Computed values

triclinic C14H6Br2O2 (P-1) by HSE06+D3(BJ) (remark: doubtful) → electron effective mass m* 2.87 m_0
pyrite-type SiN2, (001) in-plane biaxial strain of -2.4% by r2SCAN → electron effective mass m* 0.69 m_0
orthorhombic Lu2 O3 (Cmcm) by MVS → electron effective mass m* 0.65 m_0
monoclinic C7H3F2As (P21/m) by rVV10 → electron effective mass m* 2.62 m_0
monoclinic Bi1 I1 Se1 (P21/m) by rev-vdW-DF2 → electron effective mass m* 0.21 m_0
Cs2InSb (P21/m), -0.5% uniaxial strain along [010] by AM05 (remark: doubtful) → electron effective mass m* 0.59 m_0
C2Cl2FNS (P212121), +3.6% biaxial strain in the (001) plane, other dimensions held by HSEsol → electron effective mass m* 2.98 m_0
monoclinic Hg2 Mg1 Te6 Zn3 (C2) by PBEsol → electron effective mass m* 0.06 m_0
monoclinic C5H5Cl3Ti (P21/m) by rVV10 (remark: doubtful) → electron effective mass m* 3.96 m_0
SrCaW2O8 (I-4) by HSE06 (remark: doubtful) → electron effective mass m* 2.83 m_0
rhombohedral Cs1 F3 Sn1 (R3c), using the CsPbF3 cell parameters by r2SCAN → electron effective mass m* 0.90 m_0
chalcopyrite AgGaS2 (I-42d), +3.6% biaxial strain in the (100) plane by PBEsol → electron effective mass m* 0.12 m_0
GaB3N4 (Imm2), at 4 GPa by GFN1-xTB (tight binding) → electron effective mass m* 0.59 m_0
rhombohedral C4 Mg1 N8 Sn3 (R-3m) by r2SCAN → electron effective mass m* 0.56 m_0
monoclinic ordered Cs2Rb2Zn0.5Hg0.5Bi2 (C2/m), at a pressure of 0.5 GPa by WC → electron effective mass m* 0.23 m_0
rhombohedral Cd1 Te1 (R-3m) by HSE12s → electron effective mass m* 0.17 m_0 [lab value: Cd1 Te1 (F-43m): electron mass = 0.098 m_e (polaron mass, cyclotron resonance)]